Simulation summary

compound; symmetry; system; method; result
Ag4CaBi2; R-3m, #166; -; GGA-PBEsol; wavenumber of the lowest-lying optical phonon at the Brillouin zone centre (negative if imaginary) 37.78 1/cm
ordered Si0.5Ge0.5; P63mc, #186; -; HSE06; wavenumber of the lowest-lying optical phonon at the Brillouin zone centre (negative if imaginary) 68.07 1/cm
BaPt4Cd; F-43m, #216; -2% biaxial strain in the (001) plane; GGA-PBEsol; wavenumber of the lowest-lying optical phonon at the Brillouin zone centre (negative if imaginary) 60.26 1/cm
InAl5N4As2; R3, #146; -; PET-OMAD-S (machine-learned potential); wavenumber of the lowest-lying optical phonon at the Brillouin zone centre (negative if imaginary) 97.13 1/cm
CdAlSbSe; R3m, #160; -; MACE-MPA-0+D3(BJ) (machine-learned potential); wavenumber of the lowest-lying optical phonon at the Brillouin zone centre (negative if imaginary) 34.67 1/cm
Na3LuBr6; R3, #146; -; HSE06; wavenumber of the lowest-lying optical phonon at the Brillouin zone centre (negative if imaginary) 46.87 1/cm
YFe2Ga2C; P4/mmm, #123; +3% biaxial strain in the (001) plane, other dimensions held; GGA-PBEsol; wavenumber of the lowest-lying optical phonon at the Brillouin zone centre (negative if imaginary) 120.9 1/cm
LaOsSi3; I4mm, #107; -3% biaxial strain in the (001) plane; HSE06; wavenumber of the lowest-lying optical phonon at the Brillouin zone centre (negative if imaginary) 133.5 1/cm
ordered Sc0.2Ga0.8N; I-4m2, #119; -; GGA-PBEsol; "wavenumber of the lowest-lying optical phonon at the Brillouin zone centre (negative if imaginary) 103.3 1/cm; mean phonon thermal conductivity κph at a temperature of 300 K 67.15 W/(m K); phonon thermal conductivity perpendicular to the c-axis at room temperature 83.08 W/(m K); direction-averaged lattice contribution to the thermal conductivity at room temperature with every element isotopically pure 73.46 W/(m K)"
CoPdNi2N; P4/mmm, #123; -; r²SCAN; wavenumber of the lowest-lying optical phonon at the Brillouin zone centre (negative if imaginary) 137.5 1/cm
δ-AuSn; -; +3% uniaxial strain along [1-100]; HISS; wavenumber of the lowest-lying optical phonon at the Brillouin zone centre (negative if imaginary) 48.88 1/cm
B3PAsSb; P3m1; -; r²SCAN; "wavenumber of the lowest-lying optical phonon at the Brillouin zone centre (negative if imaginary) 110.2 1/cm; mean phonon thermal conductivity κph at a temperature of 300 K 156.6 W/(m K); phonon thermal conductivity perpendicular to the c-axis at room temperature 192.8 W/(m K); c-axis lattice thermal conductivity at room temperature 84.08 W/(m K); direction-averaged lattice contribution to the thermal conductivity at room temperature with every element isotopically pure 179.4 W/(m K)"
Ag2Cu2TiS4; I-42m, #121; -; r²SCAN; "wavenumber of the lowest-lying optical phonon at the Brillouin zone centre (negative if imaginary) 47.01 1/cm; mean phonon thermal conductivity κph at a temperature of 300 K 0.744 W/(m K); phonon thermal conductivity perpendicular to the c-axis at room temperature 0.899 W/(m K); c-axis lattice thermal conductivity at room temperature 0.435 W/(m K); direction-averaged lattice contribution to the thermal conductivity at room temperature with every element isotopically pure 0.746 W/(m K)"
W5Cr; P4/mmm, #123; -; PET-OMat-S (machine-learned potential); wavenumber of the lowest-lying optical phonon at the Brillouin zone centre (negative if imaginary) 85.26 1/cm
Ga4AlP2As3; R3m; -1.5% biaxial strain in the (0001) plane; HSE06; wavenumber of the lowest-lying optical phonon at the Brillouin zone centre (negative if imaginary) 48.33 1/cm
WCu2Ni; I4/mmm, #139; -; HISS; wavenumber of the lowest-lying optical phonon at the Brillouin zone centre (negative if imaginary) 141.6 1/cm